According to transition-state theory on ωB97M-V//r2SCAN+rVV10, the reaction O-H* + Hf(OtBu)4 → O-Hf(OtBu)3* + tBuOH (Hf(OtBu)4 = tetrakis(tert-butoxo)hafnium) at a full inhibitor layer of butylphosphonic acid (bound by BuPO3H2 + OH* → PC4H10O3* + H2O; 3.4 per nm²), less one molecule per cell, on amorphous SiO2 film surface with an areal OH density of 4.1/nm² (1.45 nm² cell, gas at 10 Pa) (remark: not checked against measurements; from a constrained structure, not a true saddle; one patch of a glass that a learned potential made; the separated products may be too high; the slab has a lower form; with estimated vibrations) has a common logarithm of the net per-site reaction rate in s⁻¹ at 150 °C, competition from other reactions ignored of -12.4, a common logarithm of the net per-site reaction rate in s⁻¹ at 250 °C, competition from other reactions ignored of -11.6 and a common logarithm of the net per-site reaction rate in s⁻¹ at 350 °C, competition from other reactions ignored of -11.1.
According to transition-state theory on r2SCAN+rVV10, the reaction RuO4 → RuO4* (in which the surface's Si-N bond parts) at a full inhibitor layer of benzotriazole (bound by benzotriazole + NH2* → C6H4N3* + NH3; 3.4 per nm²), less one molecule per cell, on amorphous Si3N4 with 4.3 NH2 and 4.3 NH per nm² (1.16 nm² cell, gas at 10 Pa) (remark: not checked against measurements; from a constrained structure, not a true saddle; its edge-sharing tetrahedra may be unusually reactive; one patch of a glass that a learned potential made; the final products' energy is unknown; the slab has a lower form; with estimated vibrations) has a common logarithm of the net per-site reaction rate in s⁻¹ at 150 °C, competition from other reactions ignored of -46.1, a common logarithm of the net per-site reaction rate in s⁻¹ at 250 °C, competition from other reactions ignored of -37.1 and a common logarithm of the net per-site reaction rate in s⁻¹ at 350 °C, competition from other reactions ignored of -31.0.
According to transition-state theory on r2SCAN+rVV10, the reaction HfCl4 → HfCl4* (between the inhibitors) at a full inhibitor layer of butanal (bound by butanal → C4H7O* + ½ H2; 5.6 per nm²), less one molecule per cell, on bare TiN(100) surface (1.78 nm² cell, gas at 10 Pa) (remark: not checked against measurements; from a constrained structure, not a true saddle; the top may be a constrained point on the way into the layer; with estimated vibrations) has a common logarithm of the net per-site reaction rate in s⁻¹ at 150 °C, competition from other reactions ignored of 1.7, a common logarithm of the net per-site reaction rate in s⁻¹ at 250 °C, competition from other reactions ignored of 1.2 and a common logarithm of the net per-site reaction rate in s⁻¹ at 350 °C, competition from other reactions ignored of 0.9.
At the transition-state theory on r2SCAN+rVV10 level, the reaction MoF6 → MoF5* + F* on amorphous TiO2 film surface with an areal OH density of 4.1/nm² (1.46 nm² cell, gas at 10 Pa) (remark: this method missed its lab check on sticking probabilities; a lower path may exist; one patch of a glass that a learned potential made; the product can fall back, so it assumes a further step that takes 1 s) shows a common logarithm of the net per-site reaction rate in s⁻¹ at 150 °C, competition from other reactions ignored of 2.2, a common logarithm of the net per-site reaction rate in s⁻¹ at 250 °C, competition from other reactions ignored of -0.6, a common logarithm of the net per-site reaction rate in s⁻¹ at 350 °C, competition from other reactions ignored of -2.5 and a common logarithm of the net per-site reaction rate in s⁻¹ at 450 °C, competition from other reactions ignored of -3.8.
According to transition-state theory on optB88-vdW//r2SCAN+rVV10, the reaction RuCp2 → C10H9Ru* + H* (by C-H scission; RuCp2 = bis(cyclopentadienyl)ruthenium) at a full inhibitor layer of butanethiol (bound by BuSH → C4H9S* + ½ H2; 6.1 per nm²), less one molecule per cell, on clean Cu(111) surface (1.48 nm² cell, gas at 10 Pa) (remark: not checked against measurements; assumes that the H is carried off; with estimated vibrations) has a common logarithm of the net per-site reaction rate in s⁻¹ at 150 °C, competition from other reactions ignored of -22.8, a common logarithm of the net per-site reaction rate in s⁻¹ at 250 °C, competition from other reactions ignored of -18.4 and a common logarithm of the net per-site reaction rate in s⁻¹ at 350 °C, competition from other reactions ignored of -15.3.
According to transition-state theory on optB88-vdW//r2SCAN+rVV10, the reaction O-H* + Hf(NMe2)4 → O-Hf(NMe2)3* + HNMe2 (Hf(NMe2)4 = tetrakis(dimethylamido)hafnium) at a full inhibitor layer of acetylacetone (enol) (bound by Hacac + OH* → C5H7O2* + H2O; 2.8 per nm²) on Cu2O(100) with 5.6 bridging OH per nm² (a model of copper's native oxide) (1.43 nm² cell, gas at 10 Pa) (remark: not checked against measurements; with estimated vibrations) has a common logarithm of the net per-site reaction rate in s⁻¹ at 150 °C, competition from other reactions ignored of -25.7, a common logarithm of the net per-site reaction rate in s⁻¹ at 250 °C, competition from other reactions ignored of -21.8 and a common logarithm of the net per-site reaction rate in s⁻¹ at 350 °C, competition from other reactions ignored of -19.2.
According to transition-state theory on rev-vdW-DF2//r2SCAN+rVV10, the reaction MoCl5 → MoCl4* + Cl* at a full inhibitor layer of butyl(dimethylamino)dimethylsilane (bound by SiMe2(nBu)(NMe2) + H* → SiC6H15* + C2H7N; 2.7 per nm²), less one molecule per cell, on amorphous Al2O3 with 7.2 OH per nm² (1.11 nm² cell, gas at 10 Pa) (remark: not checked against measurements; an unconfirmed saddle; one patch of a glass that a learned potential made; the product can fall back, so it assumes a further step that takes 1 s; the reference layer relaxed to a lower form; the slab has a lower form; with estimated vibrations) has a common logarithm of the net per-site reaction rate in s⁻¹ at 250 °C, competition from other reactions ignored of -9.4, a common logarithm of the net per-site reaction rate in s⁻¹ at 400 °C, competition from other reactions ignored of -10.4 and a common logarithm of the net per-site reaction rate in s⁻¹ at 550 °C, competition from other reactions ignored of -11.0.
According to transition-state theory on rev-vdW-DF2//r2SCAN+rVV10, the reaction [C4H9S]* + HfCp(NMe2)3 → NMe2* + [C4H9S]Hf(C5H5)(NMe2)2 (HfCp(NMe2)3 = (cyclopentadienyl)tris(dimethylamido)hafnium) at a full inhibitor layer of butanethiol (bound by BuSH + OH* → C4H9S* + H2O; 3.3 per nm²) on amorphous HfO2 film surface with an areal OH density of 6.7/nm² (1.19 nm² cell, gas at 10 Pa) (remark: not checked against measurements; from a constrained structure, not a true saddle; one patch of a glass that a learned potential made; with estimated vibrations) has a common logarithm of the net per-site reaction rate in s⁻¹ at 150 °C, competition from other reactions ignored of -13.9, a common logarithm of the net per-site reaction rate in s⁻¹ at 250 °C, competition from other reactions ignored of -12.0 and a common logarithm of the net per-site reaction rate in s⁻¹ at 350 °C, competition from other reactions ignored of -10.6.
At the transition-state theory on rev-vdW-DF2//r2SCAN+rVV10 level, the reaction [C5H7O2]* + Ru(cymene)(chd) → [C5H7O2]Ru(cymene)* + chd (Ru(cymene)(chd) = (1,3-cyclohexadiene)(p-cymene)ruthenium) at a full inhibitor layer of acetylacetone (enol) (bound by Hacac → C5H7O2* + ½ H2; 2.5 per nm²), less one molecule per cell, on clean Ru(0001) surface (1.57 nm² cell, gas at 10 Pa) (remark: not checked against measurements; a spectator ligand has slipped on or left its metal; from a constrained structure, not a true saddle; other bonds change too; the true top may be higher; with estimated vibrations) shows a common logarithm of the net per-site reaction rate in s⁻¹ at 150 °C, competition from other reactions ignored of -6.3, a common logarithm of the net per-site reaction rate in s⁻¹ at 250 °C, competition from other reactions ignored of -5.7 and a common logarithm of the net per-site reaction rate in s⁻¹ at 350 °C, competition from other reactions ignored of -5.2.
At the transition-state theory on rev-vdW-DF2//r2SCAN+rVV10 level, the reaction Ru(EtCp)2 → C14H17Ru* + H* (by C-H scission; Ru(EtCp)2 = bis(ethylcyclopentadienyl)ruthenium) at a full inhibitor layer of 3-hexyne (bound by hexyne → C6H9* + ½ H2; 3.4 per nm²), less one molecule per cell, on bare W(110) (1.48 nm² cell, gas at 10 Pa) (remark: not checked against measurements; assumes that the H is carried off; with estimated vibrations) shows a common logarithm of the net per-site reaction rate in s⁻¹ at 150 °C, competition from other reactions ignored of -2.5, a common logarithm of the net per-site reaction rate in s⁻¹ at 250 °C, competition from other reactions ignored of -2.4 and a common logarithm of the net per-site reaction rate in s⁻¹ at 350 °C, competition from other reactions ignored of -2.3.
At the transition-state theory on ωB97M-V//r2SCAN+rVV10 level, the reaction Si-H* + HfCl4 → Si-Cl* + HfHCl3 at a full inhibitor layer of butylphosphonic acid (bound by BuPO3H2 + H* → PC4H10O3* + H2; 5.1 per nm²) on Si(100)-(2×1):H with one H per dimer atom (1.18 nm² cell, gas at 10 Pa) (remark: not checked against measurements; no saddle was found; the products lie above the transition state; with estimated vibrations) shows a common logarithm of the net per-site reaction rate in s⁻¹ at 150 °C, competition from other reactions ignored of -23.0, a common logarithm of the net per-site reaction rate in s⁻¹ at 250 °C, competition from other reactions ignored of -17.7 and a common logarithm of the net per-site reaction rate in s⁻¹ at 350 °C, competition from other reactions ignored of -14.1.
According to transition-state theory on HSE06-D3(BJ)//r2SCAN+rVV10, the reaction O-H* + Ru(EtCp)2 → O-Ru(EtCp)* + EtCpH (Ru(EtCp)2 = bis(ethylcyclopentadienyl)ruthenium) at a full inhibitor layer of butylphosphonic acid (bound by BuPO3H2 + OH* → PC4H10O3* + H2O; 4.7 per nm²), less one molecule per cell, on amorphous Ta2O5 film surface with an areal OH density of 4.7/nm² (1.27 nm² cell, gas at 10 Pa) (remark: not checked against measurements; from a constrained structure, not a true saddle; one patch of a glass that a learned potential made; the reference layer relaxed to a lower form; the separated products may be too high; the slab has a lower form; with estimated vibrations) has a common logarithm of the net per-site reaction rate in s⁻¹ at 150 °C, competition from other reactions ignored of -32.3, a common logarithm of the net per-site reaction rate in s⁻¹ at 250 °C, competition from other reactions ignored of -26.6 and a common logarithm of the net per-site reaction rate in s⁻¹ at 350 °C, competition from other reactions ignored of -22.7.
At the transition-state theory on HSE06-D3(BJ)//r2SCAN+rVV10 level, the reaction BuPO3H2 → O2P(OH)Bu* + H* (by O-H scission; BuPO3H2 = butylphosphonic acid) on native cobalt oxide, modelled as wurtzite CoO(0001) with 5.7 bridging OH/nm² (1.40 nm² cell, gas at 10 Pa) (remark: r2SCAN+rVV10 missed its lab check on sticking probabilities; an upper limit; no saddle was found) shows a common logarithm of the net per-site reaction rate in s⁻¹ at 150 °C, competition from other reactions ignored of 4.3, a common logarithm of the net per-site reaction rate in s⁻¹ at 250 °C, competition from other reactions ignored of 4.3, a common logarithm of the net per-site reaction rate in s⁻¹ at 350 °C, competition from other reactions ignored of 4.3 and a common logarithm of the net per-site reaction rate in s⁻¹ at 450 °C, competition from other reactions ignored of 4.1.
At the transition-state theory on optB88-vdW//r2SCAN+rVV10 level, the reaction Mo(CO)6 → Mo(CO)5* + CO* at a full inhibitor layer of 1-octanethiol (bound by OctSH → C8H17S* + ½ H2; 5.9 per nm²), less one molecule per cell, on bare Mo(110) (1.54 nm² cell, gas at 10 Pa) (remark: not checked against measurements; from a constrained structure, not a true saddle; the final products' energy is unknown; the reference layer relaxed to a lower form; the top may be a constrained point on the way into the layer; with estimated vibrations) shows a common logarithm of the net per-site reaction rate in s⁻¹ at 150 °C, competition from other reactions ignored of -44.8, a common logarithm of the net per-site reaction rate in s⁻¹ at 250 °C, competition from other reactions ignored of -36.3 and a common logarithm of the net per-site reaction rate in s⁻¹ at 350 °C, competition from other reactions ignored of -30.5.
According to transition-state theory on ωB97M-V//r2SCAN+rVV10, the reaction Ru(tmm)(CO)3 → Ru(tmm)(CO)2* + CO (Ru(tmm)(CO)3 = tricarbonyl(trimethylenemethane)ruthenium) at a full inhibitor layer of 3-hexyne (bound by hexyne + H* → C6H11*; 3.0 per nm²) on hydroxylated ZrO2(-111) in the monoclinic phase, with 4.5 bridging OH/nm² (1.33 nm² cell, gas at 10 Pa) (remark: not checked against measurements; from a constrained structure, not a true saddle; the final products' energy is unknown; with estimated vibrations) has a common logarithm of the net per-site reaction rate in s⁻¹ at 150 °C, competition from other reactions ignored of -46.2, a common logarithm of the net per-site reaction rate in s⁻¹ at 250 °C, competition from other reactions ignored of -37.5 and a common logarithm of the net per-site reaction rate in s⁻¹ at 350 °C, competition from other reactions ignored of -31.6.
According to transition-state theory on ωB97M-V//r2SCAN+rVV10, the reaction N-H* + Hf(MeCp)2Me2 → N-Hf(MeCp)2Me* + CH4 (with that N pulled off the surface in the product's settled form, so that the unit has no bond to the surface; Hf(MeCp)2Me2 = dimethylbis(methylcyclopentadienyl)hafnium) on AlN(0001) with a mixed 3:1 NH2:NH3 termination, one group on every top Al atom (1.00 nm² cell, gas at 10 Pa) (remark: r2SCAN+rVV10 missed its lab check on sticking probabilities; a product has no bond to the surface, and might desorb; the polar slab has an unscreened field; the saddle covers only part of the step) has a common logarithm of the net per-site reaction rate in s⁻¹ at 150 °C, competition from other reactions ignored of -19.9, a common logarithm of the net per-site reaction rate in s⁻¹ at 250 °C, competition from other reactions ignored of -16.5, a common logarithm of the net per-site reaction rate in s⁻¹ at 350 °C, competition from other reactions ignored of -14.2 and a common logarithm of the net per-site reaction rate in s⁻¹ at 450 °C, competition from other reactions ignored of -12.5.